{"compound": "cubic Cl6 Cr1 Cs2 In1", "space_group": "Fm-3m, No. 225", "system": "at the lattice parameters of Cs₂InCrBr₆", "method": "GGA-PBEsol", "magnetic moment [μB/atom]": 0.30}
{"compound": "tetragonal Co8 Fe1", "space_group": "I4/mmm, No. 139", "system": "-1.6% [100] uniaxial strain", "method": "PET-OMat-S (machine-learned potential)", "volume [Å³/atom]": 10.9}
{"compound": "tetragonal Ce2 N1 Ni1 Zn1", "space_group": "P4/mmm, No. 123", "method": "rMS-RPBEl", "density of states within about 0.2 eV of the Fermi level [states/eV per atom]": 1.874}
{"compound": "orthorhombic Mo3 S8 V1", "space_group": "Pmm2, No. 25", "method": "GGA-PBEsol", "density of states within about 0.4 eV of the Fermi level [states/eV per atom]": 0.301}
{"compound": "trigonal Ca1 K2 Se2", "space_group": "P-3m1, No. 164", "system": "(10-10) biaxial strain, ε = +1.6%", "method": "GLLB-SC", "electron effective mass [m_e]": 0.33}
{"compound": "trigonal Hf1 Mo1 S2 Te2", "space_group": "P3m1, No. 156", "method": "HSE06 hybrid DFT", "remark": "doubtful: it includes the strain energy of another functional's geometry", "formation energy [eV/atom]": -0.76}
{"compound": "tetragonal N4 Ti3 V8 Zr1", "space_group": "I4mm, No. 107", "method": "PET-OMat-S (machine-learned potential)", "volume [Å³/atom]": 12.2}
{"compound": "Hf2NbSe2Te4", "space_group": "P3m1", "system": "+4.5% biaxial strain in the (0001) plane, other dimensions held", "method": "DFT-LDA", "density of states within about 0.2 eV of the Fermi level [states/eV per atom]": 0.409}
{"compound": "orthorhombic Co1 Ni2 Ta1", "space_group": "Amm2, No. 38", "system": "(001) biaxial strain, ε = +1.5%", "method": "r2SCAN meta-GGA", "volume [Å³/atom]": 12.1}
{"compound": "rhombohedral As2 Cr1 Se6", "space_group": "R3, No. 146", "system": "at the lattice parameters of CrP₂Se₆", "method": "sX-LDA", "calculated band gap [eV]": 0.00}
{"compound": "hcp Co", "space_group": "P63/mmc", "system": "-2.4% uniaxial strain along [1-100]", "method": "GGA-PBEsol", "remark": "doubtful", "mean Fermi velocity [10⁵ m/s]": 3.442}
{"compound": "rhombohedral Co1 Fe3 Ir4 Sr8", "space_group": "R3m, No. 160", "system": "at the lattice parameters of Sr₈Ir₄CoPt₃", "method": "r2SCAN meta-GGA", "density of states within about 0.4 eV of the Fermi level [states/eV per atom]": 0.714, "spin polarisation near the Fermi level [%]": -31.33, "largest spin moment on one atom [μB]": 2.943}
{"compound": "tetragonal Al2 Cu1 Mo1", "space_group": "P4/mmm, No. 123", "system": "(100) biaxial strain, ε = -1.2%", "method": "DFT-LDA", "volume [Å³/atom]": 13.3}
{"compound": "Sc2Ge2O5", "space_group": "P-3m1", "method": "r2SCAN+rVV10", "calculated band gap [eV]": 1.09}
{"compound": "tetragonal Co1 Pt2", "space_group": "I4/mmm, No. 139", "system": "at the lattice parameters of CoCu₂", "method": "r2SCAN meta-GGA", "magnetic moment [μB/atom]": 0.80}
{"compound": "rhombohedral In3 O8 Sc1 Sr2", "space_group": "R-3m, No. 166", "method": "MACE-MPA-0 (machine-learned potential)", "volume [Å³/atom]": 15.5}
{"compound": "Pb3ZnSe2Te2", "space_group": "R-3m", "method": "r2SCAN meta-GGA", "remark": "doubtful: the gap is so narrow that the bands may be inverted", "electron effective mass [m_e]": 0.16}
{"compound": "triclinic F6 Ga1 Pd1", "space_group": "P-1, No. 2", "method": "r2SCAN meta-GGA", "volume [Å³/atom]": 12.1}
{"compound": "Mg2SSe", "space_group": "P3m1", "method": "r2SCAN meta-GGA", "volume [Å³/atom]": 24.3}
{"compound": "rhombohedral B3 Ta3 W1", "space_group": "R3m, No. 160", "method": "r2SCAN+rVV10", "density of states within about 0.2 eV of the Fermi level [states/eV per atom]": 0.391}
{"compound": "monoclinic Hf1 Lu1 N4 Ti2", "space_group": "P2/m, No. 10", "method": "GGA-PBEsol", "formation energy [eV/atom]": -1.92}
{"compound": "monoclinic Fe2 Pt2 V1", "space_group": "C2/m, No. 12", "system": "+1% [010] uniaxial strain", "method": "GGA-PBEsol", "remark": "doubtful", "volume [Å³/atom]": 13.2}
{"compound": "Cu2HgGeSe3Te", "space_group": "Cm", "method": "SCAN+rVV10", "calculated band gap [eV]": 0.00}
{"compound": "orthorhombic Ge1 In2 La2", "space_group": "Cmcm, No. 63", "method": "r2SCAN meta-GGA", "volume [Å³/atom]": 28.8}